Computed values

compound, space group, case, theory, remark, smallest-magnitude principal value of the ¹⁷O hyperfine tensor [MHz], ¹⁷O HFC principal value Aii (second largest in magnitude) [MHz], ¹⁷O principal hyperfine coupling constant (largest in magnitude) [MHz], core-polarisation term of the isotropic ¹⁷O HFCC [MHz]
α-quartz SiO₂, No. 154, "silicon-site germanium neighboring a hydrogen interstitial, charge 0, spin 1/2, about C1 symmetry, nucleus: O with 1 Si at 1.60 Å and 1 Ge at 1.74 Å, 1.74 Å from the atom with the most spin", HSE06 hybrid DFT, this charge is never the stable one, -70.7, -71.1, -117, 10.8
monoclinic HfO2, P21/c, "Fe on Hf's site, charge +1, spin 5/2, about C1 symmetry, nucleus: O with 3 Hf at 2.04 to 2.17 Å, 4.01 Å from the atom with the most spin", HSE06 hybrid DFT, -, -0.22, -0.32, -5.31, 1.29